Within fully quasi-harmonic phonons in HSE06 (with r2SCAN's k-mesh correction), LaNi₂P₂ (space group I4/mmm) is found to have a directionally averaged coefficient of linear thermal expansion at 300 K from HSE06 within the full quasiharmonic approximation of 15.1 10⁻⁶/K. Zr₄InC₂ (space group Cmcm) was studied in fully quasi-harmonic phonons in HSE06 (with r2SCAN's k-mesh correction), where its directionally averaged coefficient of linear thermal expansion at 300 K from HSE06 within the full quasiharmonic approximation equals 6.9 10⁻⁶/K. La₆WO₁₂ (space group R3̄) was studied in fully quasi-harmonic phonons in HSE06 (with r2SCAN's k-mesh correction), where its directionally averaged coefficient of linear thermal expansion at 300 K from HSE06 within the full quasiharmonic approximation equals 10.3 10⁻⁶/K. Within fully quasi-harmonic phonons in HSE06 (with r2SCAN's k-mesh correction), γ-magnesium orthogermanate is found to have a directionally averaged coefficient of linear thermal expansion at 300 K from HSE06 within the full quasiharmonic approximation of 7.1 10⁻⁶/K. Within fully quasi-harmonic phonons in HSE06 (with r2SCAN's k-mesh correction), α-zinc diphosphide (space group P4₃2₁2) is found to have a directionally averaged coefficient of linear thermal expansion at 300 K from HSE06 within the full quasiharmonic approximation of 7.0 10⁻⁶/K. Within fully quasi-harmonic phonons in HSE06 (with r2SCAN's k-mesh correction), Th3P4-type Nd₃Te₄ is found to have a directionally averaged coefficient of linear thermal expansion at 300 K from HSE06 within the full quasiharmonic approximation of 28.1 10⁻⁶/K.